Simulation summary

GaHBr2 → GaBr2 + H (gas phase) by ωB97M-V//ωB97X-D3(BJ) (remark: not checked against measurements) => bond dissociation energy (BDE) at 0 K 3.16 eV
gas-phase dissociation TiCl(OEt) → TiCl + OEt by PBE0-D3(BJ)//ωB97X-D3(BJ) (remark: not checked against measurements; a structure keeps a stray imaginary mode) => bond dissociation energy (BDE) at 0 K 4.61 eV
gas-phase fragmentation of Ga(NCO) into atomic gallium and NCO by r²SCAN-D4//ωB97X-D3(BJ) (remark: not checked against measurements) => bond dissociation energy (BDE) at 0 K 4.57 eV
the gas-phase dissociation SeOF3 → SeOF2 + F by CCSD(T)//ωB97X-D3(BJ) (remark: not checked against measurements) => bond dissociation energy (BDE) at 0 K 0.75 eV
the gas-phase dissociation Al(vinyl)3 → Al(vinyl)2 + C2H3 by ωB97M-V//ωB97X-D3(BJ) (remark: not checked against measurements) => bond dissociation energy (BDE) at 0 K 4.05 eV
gas-phase SbS homolysis to Sb and S by CCSD(T)//ωB97X-D3(BJ) (remark: not checked against measurements) => bond dissociation energy (BDE) at 0 K 3.47 eV
MoSCl → MoS + Cl (gas phase) by B2GP-PLYP-D3(BJ)//ωB97X-D3(BJ) (remark: not checked against measurements) => bond dissociation energy (BDE) at 0 K 4.57 eV
WO2 → WO + O (gas phase) by r²SCAN-D4//ωB97X-D3(BJ) (remark: not checked against measurements; a ground state's spin is unsure) => bond dissociation energy (BDE) at 0 K 7.32 eV
the gas-phase dissociation Cu(NH2)2 → Cu(NH2) + NH2 by B2GP-PLYP-D3(BJ)//ωB97X-D3(BJ) (remark: not checked against measurements; the double hybrid and the other functionals disagree) => bond dissociation energy (BDE) at 0 K 1.90 eV
the gas-phase dissociation GeMeI → GeMe + I by CCSD(T)//ωB97X-D3(BJ) (remark: not checked against measurements) => bond dissociation energy (BDE) at 0 K 2.83 eV
IrO2I2 → IrOI2 + O (gas phase) by ωB97M-V//ωB97X-D3(BJ) (remark: not checked against measurements) => bond dissociation energy (BDE) at 0 K 3.23 eV
the gas-phase dissociation SiOF → SiO + F by r²SCAN-D4//ωB97X-D3(BJ) (remark: not checked against measurements) => bond dissociation energy (BDE) at 0 K 3.90 eV
Mg(CF3)Cl → Mg(CF3) + Cl (gas phase) by B2GP-PLYP-D3(BJ)//ωB97X-D3(BJ) (remark: not checked against measurements) => bond dissociation energy (BDE) at 0 K 4.66 eV
gas-phase dissociation Sn(CH2SiMe3)Cl3 → SnCl3 + CH2SiMe3 by r²SCAN-D4//ωB97X-D3(BJ) (remark: not checked against measurements) => bond dissociation energy (BDE) at 0 K 2.70 eV
vapor-phase GaH(OH) splitting into neutral GaH and OH fragments by CCSD(T)//ωB97X-D3(BJ) (remark: not checked against measurements) => bond dissociation energy (BDE) at 0 K 2.92 eV
gas-phase dissociation GeCl2(NEtMe) → GeCl(NEtMe) + Cl by B2GP-PLYP-D3(BJ)//ωB97X-D3(BJ) (remark: not checked against measurements) => bond dissociation energy (BDE) at 0 K 1.95 eV
gas-phase dissociation PtMe(cod) → PtMe + cod, cod: 1,5-cyclooctadiene by PBE0-D3(BJ)//ωB97X-D3(BJ) (remark: not checked against measurements) => bond dissociation energy (BDE) at 0 K 2.26 eV
MoH2F → MoHF + H (gas phase) by ωB97M-V//ωB97X-D3(BJ) (remark: not checked against measurements) => bond dissociation energy (BDE) at 0 K 2.59 eV
gas-phase dissociation RuMe → Ru + CH3 by PBE0-D3(BJ)//ωB97X-D3(BJ) (remark: not checked against measurements; an atom's spin-orbit lowering may be too small) => bond dissociation energy (BDE) at 0 K 2.23 eV
the gas-phase dissociation Ti(CF3)(OMe)3 → Ti(OMe)3 + CF3 by ωB97M-V//ωB97X-D3(BJ) (remark: not checked against measurements) => bond dissociation energy (BDE) at 0 K 2.58 eV
the gas-phase dissociation SbCl2(NHMe) → SbCl2 + NHMe by ωB97M-V//ωB97X-D3(BJ) (remark: not checked against measurements) => bond dissociation energy (BDE) at 0 K 2.61 eV
the gas-phase dissociation CrOCl4 → CrOCl3 + Cl by ωB97M-V//ωB97X-D3(BJ) (remark: not checked against measurements; spin-contaminated) => bond dissociation energy (BDE) at 0 K 0.55 eV
gas-phase dissociation AlMe(OAc) → AlMe + OAc by B2GP-PLYP-D3(BJ)//ωB97X-D3(BJ) (remark: not checked against measurements) => bond dissociation energy (BDE) at 0 K 4.19 eV
gas-phase dissociation NiCl2(py) → NiCl2 + pyridine, py: pyridine by PBE0-D3(BJ)//ωB97X-D3(BJ) (remark: not checked against measurements) => bond dissociation energy (BDE) at 0 K 1.39 eV
the gas-phase dissociation SiH3CH2SiH2Me → SiH3CHSiH2CH3 + H, parent molecule: 1,3-disilabutane by r²SCAN-D4//ωB97X-D3(BJ) (remark: not checked against measurements) => bond dissociation energy (BDE) at 0 K 3.98 eV
gas-phase dissociation MoCl2(OEt) → MoCl2 + OEt by B2GP-PLYP-D3(BJ)//ωB97X-D3(BJ) (remark: not checked against measurements; a structure keeps a stray imaginary mode) => bond dissociation energy (BDE) at 0 K 4.01 eV
vapor-phase Co(CO)(NO)(OH2) splitting into neutral Co(CO)(OH2) and NO fragments by ωB97M-V//ωB97X-D3(BJ) (remark: not checked against measurements; spin-contaminated) => bond dissociation energy (BDE) at 0 K 1.57 eV
InH2I → InH2 + I (gas phase) by PBE0-D3(BJ)//ωB97X-D3(BJ) (remark: not checked against measurements) => bond dissociation energy (BDE) at 0 K 3.06 eV
gas-phase dissociation GeMe3(NHtBu) → GeMe3 + NHtBu by B2GP-PLYP-D3(BJ)//ωB97X-D3(BJ) (remark: not checked against measurements) => bond dissociation energy (BDE) at 0 K 3.56 eV
gas-phase dissociation SnMe(NH2)2 → Sn(NH2)2 + CH3 by PBE0-D3(BJ)//ωB97X-D3(BJ) (remark: not checked against measurements) => bond dissociation energy (BDE) at 0 K 0.91 eV
the gas-phase dissociation SnMe(NMe2)3 → Sn(NMe2)3 + CH3 by B2GP-PLYP-D3(BJ)//ωB97X-D3(BJ) (remark: not checked against measurements) => bond dissociation energy (BDE) at 0 K 2.59 eV
IrOBr2 → IrBr2 + O (gas phase) by ωB97M-V//ωB97X-D3(BJ) (remark: not checked against measurements) => bond dissociation energy (BDE) at 0 K 4.04 eV